First-principles data

According to PBEsol, the La-Ca-Au-Ag compound LaCaAuAg (F-43m) has an energy of formation of -0.54 eV per atom.